Simulation summary

[r²SCAN] Al₂InAu₇ in #139: average QTAIM atomic volume of Au = 22.4 Å³, average QTAIM atomic volume of In = 15.8 Å³, average QTAIM atomic volume of Al = 5.6 Å³
[r²SCAN] SnSr in #63: average QTAIM atomic volume of Sr = 22.8 Å³, average QTAIM atomic volume of Sn = 47.0 Å³
[r²SCAN] Co₁₀Fe₄CrGe₅ in #166: average QTAIM atomic volume of Cr = 9.8 Å³, average QTAIM atomic volume of Fe = 10.3 Å³, average QTAIM atomic volume of Co = 11.3 Å³, average QTAIM atomic volume of Ge = 13.4 Å³
[r²SCAN] Hf5Zr in P-62m: average QTAIM atomic volume of Hf = 23.1 Å³, average QTAIM atomic volume of Zr = 19.7 Å³
[r²SCAN] Ba2PtZn3Ge4 in P-4m2: average QTAIM atomic volume of Ba = 25.1 Å³, average QTAIM atomic volume of Pt = 24.6 Å³, average QTAIM atomic volume of Zn = 16.8 Å³, average QTAIM atomic volume of Ge = 22.4 Å³
[r²SCAN] In₈RhCe₂ in #123: average QTAIM atomic volume of Ce = 22.4 Å³, average QTAIM atomic volume of Rh = 21.8 Å³, average QTAIM atomic volume of In = 25.4 Å³
[r2SCAN+U] MnZnO₂ in #122: average QTAIM atomic volume of Zn = 10.6 Å³, average QTAIM atomic volume of Mn = 11.8 Å³, average QTAIM atomic volume of O = 13.8 Å³
[r²SCAN] GaCuPt₆ in #123: average QTAIM atomic volume of Pt = 16.2 Å³, average QTAIM atomic volume of Cu = 10.0 Å³, average QTAIM atomic volume of Ga = 10.0 Å³
[r2SCAN+U] MnFeB₂O₆ in #2: average QTAIM atomic volume of Mn = 7.8 Å³, average QTAIM atomic volume of Fe = 7.6 Å³, average QTAIM atomic volume of B = 1.4 Å³, average QTAIM atomic volume of O = 12.0 Å³
[r²SCAN] RhIrGe2 in P21/m: average QTAIM atomic volume of Rh = 16.6 Å³, average QTAIM atomic volume of Ir = 18.6 Å³, average QTAIM atomic volume of Ge = 13.2 Å³
[r²SCAN] Fe₂CaGe₂ in #12: average QTAIM atomic volume of Ca = 13.2 Å³, average QTAIM atomic volume of Fe = 14.3 Å³, average QTAIM atomic volume of Ge = 22.0 Å³
[r²SCAN] GaCr₃ in #225: average QTAIM atomic volume of Cr = 12.8 Å³, average QTAIM atomic volume of Ga = 15.7 Å³
[r²SCAN] LaAg6Zn6 in Immm: average QTAIM atomic volume of La = 21.8 Å³, average QTAIM atomic volume of Ag = 19.0 Å³, average QTAIM atomic volume of Zn = 14.5 Å³
[r²SCAN] Ga₆YLa in #187: average QTAIM atomic volume of La = 22.3 Å³, average QTAIM atomic volume of Y = 17.1 Å³, average QTAIM atomic volume of Ga = 20.7 Å³
[r2SCAN+rVV10] SrCs₆Cl₈ in #148: average QTAIM atomic volume of Cs = 37.5 Å³, average QTAIM atomic volume of Sr = 18.5 Å³, average QTAIM atomic volume of Cl = 36.5 Å³
[r²SCAN] AgPd₂Mg₇ in #156: average QTAIM atomic volume of Mg = 8.0 Å³, average QTAIM atomic volume of Pd = 49.5 Å³, average QTAIM atomic volume of Ag = 46.9 Å³
[r²SCAN] Ba2ReO5 in Pnma: average QTAIM atomic volume of Ba = 22.7 Å³, average QTAIM atomic volume of Re = 9.4 Å³, average QTAIM atomic volume of O = 13.4 Å³
[r²SCAN] Ti4Pd3Pt in Pmmm: average QTAIM atomic volume of Ti = 10.4 Å³, average QTAIM atomic volume of Pd = 20.5 Å³, average QTAIM atomic volume of Pt = 22.7 Å³
[r²SCAN] Ru3GaAl2 in Cmmm: average QTAIM atomic volume of Ru = 19.7 Å³, average QTAIM atomic volume of Ga = 10.9 Å³, average QTAIM atomic volume of Al = 5.0 Å³
[r²SCAN] G-phase Co₁₆Ta₆Ge₇: average QTAIM atomic volume of Ta = 15.0 Å³, average QTAIM atomic volume of Co = 11.5 Å³, average QTAIM atomic volume of Ge = 12.8 Å³
[r²SCAN] TlPF₆ in #166: average QTAIM atomic volume of Tl = 30.1 Å³, average QTAIM atomic volume of P = 2.1 Å³, average QTAIM atomic volume of F = 14.4 Å³
[r2SCAN+rVV10] FeNi₂Se₃ in #11: average QTAIM atomic volume of Ni = 11.5 Å³, average QTAIM atomic volume of Fe = 10.6 Å³, average QTAIM atomic volume of Se = 24.6 Å³
[r²SCAN] Sc6MnPd5 in Immm: average QTAIM atomic volume of Sc = 11.2 Å³, average QTAIM atomic volume of Mn = 20.6 Å³, average QTAIM atomic volume of Pd = 26.1 Å³
[r²SCAN] monoclinic PbSeO₄: average QTAIM atomic volume of Pb = 20.7 Å³, average QTAIM atomic volume of Se = 8.3 Å³, average QTAIM atomic volume of O = 15.4 Å³